formula	space group	system	experiment	theory	remark	result
tetragonal Pt₂FeMo	P4/mmm, tetragonal	-	-	PBEsol	-	single-crystal elastic constant C11 524.5 GPa; single-crystal elastic constant C12 85.68 GPa; single-crystal elastic constant C13 179.7 GPa; single-crystal elastic constant C33 405.8 GPa; single-crystal elastic constant C44 157.1 GPa; ω_max(Γ) of the simulation cell 259.3 cm-1
InCrFBr2	P4/mmm	-	-	CHGNet 0.3.0 (machine-learned potential)	-	single-crystal elastic constant C11 21.19 GPa; single-crystal elastic constant C12 28.10 GPa; single-crystal elastic constant C13 14.93 GPa; single-crystal elastic constant C33 95.84 GPa; single-crystal elastic constant C44 4.40 GPa
Ni3HgGa2	P4/mmm	-	-	SevenNet-0 (machine-learned potential)	-	single-crystal elastic constant C11 116.5 GPa; single-crystal elastic constant C12 128.5 GPa; single-crystal elastic constant C13 111.9 GPa; single-crystal elastic constant C33 133.2 GPa; single-crystal elastic constant C44 30.11 GPa; ω_max(Γ) of the simulation cell 207.3 cm-1
tetragonal TiHfAs	I4/mmm, tetragonal	1 + 1 superlattice	-	PET-OMAD-S (machine-learned potential)	-	single-crystal elastic constant C11 158.5 GPa; single-crystal elastic constant C12 107.2 GPa; single-crystal elastic constant C13 77.52 GPa; single-crystal elastic constant C33 244.6 GPa; single-crystal elastic constant C44 -0.55 GPa; ω_max(Γ) of the simulation cell 260.7 cm-1
hexagonal InTlSb₄	P6/mmm, hexagonal	1 + 1 superlattice	-	PET-MAD-S 1.6 (machine-learned potential)	-	single-crystal elastic constant C11 27.72 GPa; single-crystal elastic constant C12 37.39 GPa; single-crystal elastic constant C13 12.47 GPa; single-crystal elastic constant C33 24.86 GPa; single-crystal elastic constant C44 5.36 GPa
MoSi2-type AlAu₂	-	-	-	EAM (force field)	-	single-crystal elastic constant C11 110.0 GPa; single-crystal elastic constant C12 124.9 GPa; single-crystal elastic constant C13 101.9 GPa; single-crystal elastic constant C33 123.9 GPa; single-crystal elastic constant C44 31.91 GPa
tetragonal Al₄FeCo	P4/mmm, tetragonal	-	-	r2SCAN	doubtful	single-crystal elastic constant C11 121.4 GPa; single-crystal elastic constant C12 138.9 GPa; single-crystal elastic constant C13 105.7 GPa; single-crystal elastic constant C33 213.6 GPa; single-crystal elastic constant C44 173.3 GPa; ω_max(Γ) of the simulation cell 477.8 cm-1
BaSrOTe	P4/nmm	1 + 1 superlattice	-	MACE-MPA-0+D3(BJ) (machine-learned potential)	-	single-crystal elastic constant C11 58.49 GPa; single-crystal elastic constant C12 63.88 GPa; single-crystal elastic constant C13 3.81 GPa; single-crystal elastic constant C33 70.79 GPa; single-crystal elastic constant C44 10.80 GPa; ω_max(Γ) of the simulation cell 330.7 cm-1
tetragonal Pt₄Fe₂WMo	P4/mmm, tetragonal	1 + 1 superlattice	-	PBEsol	-	single-crystal elastic constant C11 540.1 GPa; single-crystal elastic constant C12 83.25 GPa; single-crystal elastic constant C13 180.5 GPa; single-crystal elastic constant C33 408.6 GPa; single-crystal elastic constant C44 156.7 GPa; isotropic Poisson ratio (VRH) 0.272
bct indium	-	-	C11 = 45.35 GPa (bct, single crystal, 300 K), C12 = 40.56 GPa (bct, single crystal, 77 K), C13 = 40.5 GPa (single crystal, 293 K), C33 = 44.4 GPa (single crystal, 293 K), C44 = 6.52 GPa (tetragonal, single crystal)	PET-OMat-S (machine-learned potential)	doubtful	single-crystal elastic constant C11 43.34 GPa; single-crystal elastic constant C12 35.17 GPa; single-crystal elastic constant C13 35.26 GPa; single-crystal elastic constant C33 43.41 GPa; single-crystal elastic constant C44 -0.17 GPa
tetragonal La₂MgC₂	I4/mmm, tetragonal	-	-	PET-OMAD-S (machine-learned potential)	-	single-crystal elastic constant C11 87.94 GPa; single-crystal elastic constant C12 91.00 GPa; single-crystal elastic constant C13 32.65 GPa; single-crystal elastic constant C33 113.5 GPa; single-crystal elastic constant C44 13.17 GPa; ω_max(Γ) of the simulation cell 486.5 cm-1
cubic ScBaN₃	Pm3̄m, cubic	-	-	PET-MAD-S 1.6 (machine-learned potential)	-	single-crystal elastic constant C11 232.8 GPa; single-crystal elastic constant C12 35.07 GPa; single-crystal elastic constant C44 -8.74 GPa; ω_max(Γ) of the simulation cell 546.1 cm-1